Computed values

r2SCAN+U gives AgMgNiCl6 (C2/c) an electric field gradient V$_{zz}$ at Ag of -8.73 ×10²¹ V/m², an EFG asymmetry (Ag) of 0.26, an electric field gradient V$_{zz}$ at Mg of -1.27 ×10²¹ V/m², an EFG asymmetry (Mg) of 0.19, a magnitude of the Mg quadrupole coupling constant of 6.12 MHz and a highest nuclear quadrupole resonance frequency of magnesium of 1.82 MHz.
r2SCAN gives BaPd$_2$PtIn$_4$ (R-3m) an electric field gradient V$_{zz}$ at Ba of 0.63 ×10²¹ V/m², an EFG asymmetry (Ba) of 0.00, a magnitude of the Ba quadrupole coupling constant of 3.60 MHz, a highest nuclear quadrupole resonance frequency of barium of 1.80 MHz, an electric field gradient V$_{zz}$ at Pd of -0.89 ×10²¹ V/m² and an EFG asymmetry (Pd) of 0.00.
r2SCAN+rVV10 gives K2PrBr5 (Pnma) an electric field gradient V$_{zz}$ at K of 0.73 ×10²¹ V/m², an EFG asymmetry (K) of 0.96, a magnitude of the K quadrupole coupling constant of 1.07 MHz and a highest nuclear quadrupole resonance frequency of potassium of 0.612 MHz.
r2SCAN gives ScZrCoRu (P4mm) an electric field gradient V$_{zz}$ at Sc of 0.01 ×10²¹ V/m², an electric field gradient V$_{zz}$ at Zr of 1.19 ×10²¹ V/m², an EFG asymmetry (Zr) of 0.00, a magnitude of the Zr quadrupole coupling constant of 5.08 MHz, a highest nuclear quadrupole resonance frequency of zirconium of 1.52 MHz and an electric field gradient V$_{zz}$ at Co of -1.65 ×10²¹ V/m².
r2SCAN+U+rVV10 gives SrPbMnCl$_6$ (P-31c) an electric field gradient V$_{zz}$ at Sr of 2.91 ×10²¹ V/m², an EFG asymmetry (Sr) of 0.00, a magnitude of the Sr quadrupole coupling constant of 21.4 MHz, a highest nuclear quadrupole resonance frequency of strontium of 3.57 MHz, an electric field gradient V$_{zz}$ at Pb of 2.91 ×10²¹ V/m² and an EFG asymmetry (Pb) of 0.00.
r2SCAN+rVV10 gives RhIn6Sb2 (P-62m) an electric field gradient V$_{zz}$ at Rh of 3.86 ×10²¹ V/m², an EFG asymmetry (Rh) of 0.00, an electric field gradient V$_{zz}$ at Sb of -7.55 ×10²¹ V/m², an EFG asymmetry (Sb) of 0.00, a magnitude of the Sb quadrupole coupling constant of 99.1 MHz and a highest nuclear quadrupole resonance frequency of antimony of 29.7 MHz.
r2SCAN gives CaGa$_3$(BO$_3$)$_4$ (R32) an electric field gradient V$_{zz}$ at Ca of -1.55 ×10²¹ V/m², an EFG asymmetry (Ca) of 0.00, a magnitude of the Ca quadrupole coupling constant of 1.53 MHz, a highest nuclear quadrupole resonance frequency of calcium of 0.327 MHz, an electric field gradient V$_{zz}$ at Ga of 2.73 ×10²¹ V/m² and an EFG asymmetry (Ga) of 0.51.
r2SCAN+rVV10 predicts that BaSr$_3$Pd (Cmc2$_1$) has an electric field gradient V$_{zz}$ at Ba of -2.47 ×10²¹ V/m², an EFG asymmetry (Ba) of 0.69, a magnitude of the Ba quadrupole coupling constant of 14.1 MHz, a highest nuclear quadrupole resonance frequency of barium of 7.60 MHz, an electric field gradient V$_{zz}$ at Pd of 3.64 ×10²¹ V/m² and an EFG asymmetry (Pd) of 0.38.
r2SCAN+U gives Zn$_2$FeWO$_6$ (P2$_1$/c) an electric field gradient V$_{zz}$ at W of 21.8 ×10²¹ V/m² and an EFG asymmetry (W) of 0.83.
r2SCAN+rVV10 gives Y$_4$GeBiTe$_2$ (P2/m) an electric field gradient V$_{zz}$ at Ge of 1.06 ×10²¹ V/m², an EFG asymmetry (Ge) of 0.28, a magnitude of the Ge quadrupole coupling constant of 5.04 MHz, a highest nuclear quadrupole resonance frequency of germanium of 0.834 MHz, an electric field gradient V$_{zz}$ at Bi of 3.82 ×10²¹ V/m² and an EFG asymmetry (Bi) of 0.22.
r2SCAN predicts that Cs$_2$Mo$_3$O$_9$(TeO$_3$) (P6$_3$) has an electric field gradient V$_{zz}$ at Mo of 9.02 ×10²¹ V/m², an EFG asymmetry (Mo) of 0.84, a magnitude of the Mo quadrupole coupling constant of 4.80 MHz, a highest nuclear quadrupole resonance frequency of molybdenum of 1.30 MHz, an electric field gradient V$_{zz}$ at Te of -48.4 ×10²¹ V/m² and an EFG asymmetry (Te) of 0.00.
r2SCAN predicts that Co$_2$Ni$_6$Rh (C2/m) has an electric field gradient V$_{zz}$ at Co of 1.87 ×10²¹ V/m², an EFG asymmetry (Co) of 0.76, a magnitude of the Co quadrupole coupling constant of 19.0 MHz, a highest nuclear quadrupole resonance frequency of cobalt of 3.82 MHz, an electric field gradient V$_{zz}$ at Rh of -2.09 ×10²¹ V/m² and an EFG asymmetry (Rh) of 0.57.